Calculations on Au3MgPd12 [P4/mmm, no. 123] with r²SCAN yield a DOS at EF with SOC of 1.10 per eV per atom. Calculations on Fe3Mn2Zn [P4/mmm, no. 123] with r²SCAN yield an E_form of 0.09 eV per atom. With r²SCAN+rVV10, we obtain for Bi2SrZr [R-3m, no. 166] a shortest Zr–Bi distance of 3.02 angstrom and a shortest Sr–Bi distance of 3.33 angstrom. With r²SCAN+rVV10 shifted to the HSE06 gap, we obtain for I2La2O4Si [P-1, no. 2] a photon energy at which the direct absorption coefficient reaches 1 μm⁻¹ of 4.66 eV, a computed excess of the optical onset over the energy gap of 0.11 eV, a photon energy at which the direct absorption coefficient reaches 10 μm⁻¹ of 4.79 eV, an α_direct at λ = 589 nm of 0.00 per μm and a limiting efficiency of a 0.5-micrometre-thick solar cell based on the direct absorption spectrum of 0.0 %. Calculations on BaCl6In2Sr [R3, no. 146] with HSE yield a computed E_gap of 3.99 eV. Calculations on SrMnIn4 [Cmcm] with r²SCAN yield a magnetic moment of 0.62 μ_B/atom. With r²SCAN+rVV10, we obtain for Cl6Cs4Ge [R-3c, no. 167] a conduction-band effective mass of 1.10 m₀. With r²SCAN+U+rVV10, we obtain for HgI6MnNa2 [R3, no. 146] a shortest Mn–I distance of 2.92 angstrom, a shortest Hg–I distance of 3.01 angstrom and a shortest Na–I distance of 3.12 angstrom. With r²SCAN+rVV10, we obtain for Bi3BrLa5 [P63/mcm, no. 193] a plasma frequency ωp of 2.06 eV, a root mean square (RMS) electron velocity on the Fermi surface of 3.21 ×10⁵ m/s, a ρλ of 41.0 ×10⁻¹⁶ Ω m², a smallest principal plasma frequency of 1.60 eV, a Drude plasma energy (maximum over directions) of 2.76 eV and a ρλ product along the best axis of 24.6 ×10⁻¹⁶ Ω m². With r²SCAN, we obtain for Mn3Pt4Rh [Cmmm, no. 65] an atomic volume of 14.6 Å3/atom. Calculations on RbCuWS4 [P21/m] with r²SCAN+rVV10 yield a conduction-band effective mass of 1.70 m₀. With r²SCAN shifted to the HSE06 gap+SOC, we obtain for Cl2Cs2F2Pb [I4/mmm, no. 139] a photon energy at which the direct absorption coefficient reaches 1 μm⁻¹ of 3.52 eV, a computed excess of the optical onset over the energy gap of 0.00 eV, a photon energy at which the direct absorption coefficient reaches 10 μm⁻¹ of 4.80 eV, an α_direct at λ = 589 nm of 0.00 per μm and a limiting efficiency of a 0.5-micrometre-thick solar cell based on the direct absorption spectrum of 1.2 %. With r²SCAN+U, we obtain for O8RbS2V [P-3, no. 147] a saturation magnetisation μ_0M_s of 0.14 T. Calculations on CoFeGaRh [F-43m, no. 216] with r²SCAN yield a volume-specific absorption cross-section σ_abs/V of a small sphere in H₂O (400–700 nm) of 12 μm²/μm³ and a volume-specific absorption cross-section σ_abs/V of a small sphere in H₂O (700–1350 nm) of 6.4 μm²/μm³. With r²SCAN+U+rVV10, we obtain for ClFV [C2/m, no. 12] an E_form of -2.24 eV per atom. With r²SCAN, we obtain for BiHf7 [I4/mmm, no. 139] an average Bader volume of Hf of 21.4 Å³ and an average Bader volume of Bi of 31.3 Å³. Measurements on Mn3Ga (cubic D0_3, Fm-3m) find a saturation moment per atom of 0.133 μB (film, 300 K, on V-buffered MgO, possible atomic disorder). Calculations on Mn3Ga [Fm-3m] with r²SCAN yield a magnetic moment of 0.95 μ_B/atom. With r²SCAN, we obtain for CdIO6Y [P-31c, no. 163] an electron effective mass in the ab plane of 0.43 m₀ and a c-axis electron effective mass of 0.42 m₀. Calculations on CrNiO9P2Zn [Pnma, no. 62] with r²SCAN+U yield a magnetic moment of 0.00 μ_B/atom. Calculations on Cr11K3S18 [C2/m, no. 12] with r²SCAN shifted to the HSE06 gap yield a refractive index (589 nm, 23° from c) of 3.08, a refractive index at 589 nm for light polarized at 13° to a of 3.15 and a b-axis refractive index at 589 nm of 3.31. Calculations on Pd2PtY [P4/mmm, no. 123] with r²SCAN yield a ⟨ε2^inter⟩ (800–2500 nm) of 7.2. Calculations on RbThTe2Cl [P21/m] with r²SCAN+rVV10 yield a conduction-band effective mass along b of 0.43 m₀ and a c-axis electron effective mass of 0.96 m₀. Calculations on AgGa3Pd5 [P63/mcm, no. 193] with r²SCAN yield a computed E_gap of 0.00 eV. Calculations on the 99Ru Mössbauer spectrum of RuSe2 [C2/m] with r²SCAN+rVV10 yield a ⟨δ⟩ relative to Ru metal of -0.42 mm/s.